We ran rev-vdW-DF2 on AlH(CH3CH(CH3)O) adsorbed on Al-terminated γ-TiAl(110) (remark: this method missed its lab check) and found that its formation energy (against Al(s), CH4(g), H2O(g) and H2(g)) is -0.06 eV. We ran HSE06 on r2SCAN+rVV10 geometries on orthorhombic Pca2₁ ZrO2 ((011) film at +3% biaxial strain) (remark: not checked against measurements) and found that its computed band gap is 5.48 eV. We ran ωB97M-V/SMD//B3LYP-D4 on the aqueous reaction Si(NHSiH3)F2-NHSiH3 + HF2⁻ (Si–N scission, SiN_x cluster model) (3 further explicit waters, etchant at 1 mol/L, associative path) (remark: this method missed its lab check) and found that its Gibbs energy of the reactant complex relative to the separated reactants (25 °C) is 25.7 kJ/mol, its Gibbs energy of the first transition state relative to the separated reactants (Si-F forms, 25 °C) is 28.7 kJ/mol, its Gibbs energy of the first intermediate relative to the separated reactants (adduct, 25 °C) is -5.6 kJ/mol, its Gibbs energy of the second transition state relative to the separated reactants (2 H transfers, 25 °C) is 15.9 kJ/mol, its Gibbs energy of the second intermediate relative to the separated reactants (adduct, 25 °C) is 5.0 kJ/mol and its Gibbs energy of the third transition state relative to the separated reactants (Si-F forms, 25 °C) is 16.5 kJ/mol. We ran transition-state theory on ωB97M-V//r2SCAN+rVV10 on the reaction [C4H12NSi]* + Hf(NMe2)4 → NMe2* + [C4H12NSi]Hf(NMe2)3* (Hf(NMe2)4 = tetrakis(dimethylamido)hafnium) at a full inhibitor layer of (dimethylamino)trimethylsilane (bound by SiMe3(NMe2) → SiC4H12N* + CH3*; 0.9 per nm²) on bare amorphous Al2O3 (1.11 nm² cell, gas at 10 Pa) (remark: not checked against measurements; a higher saddle may lie on the way; an unconfirmed saddle; one patch of a glass that a learned potential made; the product can fall back, so it assumes a further step that takes 1 s; with estimated vibrations) and found that its log10 of the net rate per site in s⁻¹, ignoring competing reactions (150 °C) is -4.0, its log10 of the net rate per site in s⁻¹, ignoring competing reactions (250 °C) is -5.5 and its log10 of the net rate per site in s⁻¹, ignoring competing reactions (350 °C) is -7.4. When a C atom (bonded to 2 H, C and Si) of intact adsorbed Si(nPr)Cl3 on hydroxyl-covered monoclinic HfO2(-111) with OH densities of 2.3 nm⁻² (terminal) and 2.3 nm⁻² (bridging) (coverage 0.76 per nm²) is calculated with r2SCAN ΔSCF on r2SCAN+rVV10 geometries (remark: not checked against measurements; at best metastable, as a reacted form is lower), the core-level C 1s binding-energy shift (relative to C bonded to 2 H, C and Si in gaseous Si(nPr)Cl3) is -1.28 eV, the initial-state part of the C 1s shift (relative to C bonded to 2 H, C and Si in gaseous Si(nPr)Cl3) is -0.32 eV and the final-state (screening) part of the C 1s shift (relative to C bonded to 2 H, C and Si in gaseous Si(nPr)Cl3) is -0.96 eV. When the [1-210]-tilt symmetric grain boundary on (10-13) in hcp-Ru is calculated with r2SCAN + Landauer transport (remark: this method missed its lab check; may not be converged), the specific resistance is 0.318 fΩ m², the mean electron reflection probability is 35.8 % and the Landauer conductance per area is 1.127 ×10¹⁵ S/m². We ran rev-vdW-DF2 on the reaction Rh(Me-amd)(CO)2* + O* → Rh(Me-amd)(CO)* + CO2* on Rh(111) (Me-amd: N,N'-dimethylacetamidinate) (remark: this method missed its lab check; the saddle is only one stage's, and another may be higher; DFT didn't follow the whole path) and found that its activation barrier from the separately adsorbed reactants is 1.62 eV. When the oxidation by aqueous H2O2 of the Si–Si bond in silicon modeled as a SiH2(SiH3)–SiH3 cluster (3 further explicit waters, etchant at 1 mol/L, an alternative to the lowest path found, multistep oxidation) is calculated with PBE0-D3(BJ)/SMD//B3LYP-D4 (remark: this method missed its lab check), the Gibbs energy barrier at 25 °C (largest rise from the reactants or any minimum reached first) is 125.9 kJ/mol. We ran RPBE//rev-vdW-DF2 on H atom transfer from adsorbed CH3CCH3 to the Al-terminated Al3Ti(110) surface, leaving CH3CCH2* and found that its activation barrier from the adsorbed reactant is 1.33 eV. We ran r2SCAN on an O atom (bonded to 1 Ga and 2 Zn; 3.32 Å from the defect) at interstitial H (charge -1; as H on metal; nearest metals Zn at 1.6 Å, Zn at 1.8 Å, In at 2.7 Å, Zn at 3.2 Å and Zn at 3.6 Å) in InGaZnO4 (amorphous, quench rate = 270 K/ps) (remark: such values missed their lab check; a learned potential made the glass; the structure isn't a minimum in HSE06; usually not the lowest form at this charge) and found that its quadrupole coupling C_Q of ¹⁷O is 4.98 MHz and its field-gradient asymmetry η is 0.77. When an O atom (bonded to 3 Ga; 3.55 Å from the defect) at interstitial H (charge +1; as a hydroxyl; nearest metals Ga at 2.4 Å, Ga at 2.5 Å, In at 2.7 Å, Ga at 2.8 Å and Ga at 3.0 Å) in In-Ga-O in the amorphous phase (In:Ga at. ratio 1:5) is calculated with LAK on r2SCAN geometries (remark: such values missed their lab check; a learned potential made the glass), the quadrupole coupling C_Q of ¹⁷O is 4.64 MHz. We ran ωB97M-V//ωB97X-D3(BJ) on the gas-phase dissociation TiCp(OMe)2⁻ → TiCp(OMe) + OCH3⁻ (remark: not checked against measurements; a ground state's spin is unsure; more diffuse functions might bind the anion more; the ion is at best metastable) and found that its dissociation energy at 0 K is 2.83 eV. We ran LAK on L12 lanthanum tristannide (Pm-3m) (r2SCAN structure) and found that its mean Fermi velocity is 10.4 ×10⁵ m/s. We ran ωB97M-V//r2SCAN+rVV10 on hexafluoroacetylacetone (enol) adsorbed on Si0.5Ge0.5(100)-(2×1), with one Cl on each dimer atom (coverage 0.82 per nm², intact) (remark: not checked against measurements; one random arrangement of the alloy) and found that its adsorption energy (negative if bound) is -0.44 eV. We ran BEEF-vdW on rescaled rev-vdW-DF2 geometries on C in place of one Ni atom 5.0 Å below the Ni/Si-terminated NiSi(010) surface (axes b < a < c, C relaxes off the site) (remark: the same calculation in rev-vdW-DF2 missed its lab check on pure metals) and found that its substitution energy (C taken from gaseous CH4 minus 2 H2, Ni returned to ferromagnetic solid Ni) is 4.56 eV. When a freestanding (01-12)-oriented α-Ga2O3 (corundum structure, R-3c) film 6 cation layers thick (indexed on a 5.0 × 5.0 × 13.4 Å cell, bare) is calculated with one-shot HSE06 on r2SCAN+rVV10 orbitals and geometries (remark: not checked against measurements), the surface energy (mean of both faces) is 1.40 J/m2, the energy relative to the bulk β (C2/m) phase is 458.9 meV per cation and the energy of the crystal that it was cut from relative to the bulk β (C2/m) phase is 72.4 meV per cation. When the transition state in the aqueous cleavage of the Nb-O bond of NbO(OH)2-ONbO(OH)2 (a cluster model of Nb2O5) by OH⁻ (3 further explicit waters, etchant at 1 mol/L, hydrolysis; at this point: Nb-O breaks) is calculated with ωB97M-V/SMD//B3LYP-D4, the Nb-O Wiberg bond order (bond to the leaving group) is 0.05, the intrinsic atomic orbital charge on the central Nb is 1.82 e and the intrinsic atomic orbital charge on the leaving O is -0.83 e. We ran PBEsol on r2SCAN geometries on the N vacancy at the prismatic stacking fault on (11-20) in AlN (P63mc) (with a shift of 1/2[1-101], charge +1) (remark: not checked against measurements) and found that its segregation energy (on the site nearest the fault plane, negative if bound) is -0.446 eV. When an O atom (bonded to 2 Ga and 1 Zn at 1.84 to 1.92 Å) (the lower in coupling of 2 such) in a-In–Ga–Zn–O with cation ratio In:Ga:Zn = 1:3:2 (defect-free, quenched sample 5) is calculated with HSE06 on r2SCAN geometries (remark: such values missed their lab check; a learned potential made the glass), the quadrupole coupling C_Q of ¹⁷O is 5.00 MHz. When the dissociation of an isolated InOI molecule into InO and I⁻ upon capture of a free electron is calculated with r2SCAN-D4//ωB97X-D3(BJ) (remark: not checked against measurements), the thermochemical threshold energy at 0 K is -0.69 eV. We ran r2SCAN on S impurity at the fcc-Cu Σ13(320)[001] STGB (substituting for Cu 3.4 Å from the boundary plane, one solute atom per 0.69 nm²) (remark: this method missed its lab check) and found that its segregation energy from a substitutional site in bulk Cu (negative if bound) is -0.58 eV. When Sb incorporated on the N sublattice (Sb(N)) in beta-silicon nitride (on the N site with 3 Si neighbours at a mean 1.74 Å, net spin 1 μB at charge +1 and 0 μB at charge 0) is calculated with DD-r2SCAN (remark: it has rearranged away from the named sites; one charge is never the lowest (negative U); such barriers missed their lab check, and real ones can be far lower), the Marcus capture barrier (electron capture at charge +1) is 2.20 eV and the Marcus capture barrier (hole capture at charge 0) is 0.22 eV. We ran DD-PBE0 on substitutional N at the O site in a-InGaZnO with In:Ga:Zn = 3:1:1 (at an O site originally bonded to Zn at 2.07 Å, In at 2.12 Å, In at 2.16 Å, In at 2.22 Å) (remark: a learned potential made the glass; not checked against measurements, and a related check on crystals missed; one site in one model) and found that its transition level below conduction band (+1/-1) is 1.17 eV and its transition level above valence band (+1/-1) is 1.94 eV. When surface-bound CH3O on silicon-terminated Mo3Si(110) is calculated with rev-vdW-DF2, the shortest bond from adsorbate O to surface Si is 1.68 Å, the C-H bond length within the adsorbate is 1.10 Å and the C-O bond length within the adsorbate is 1.42 Å.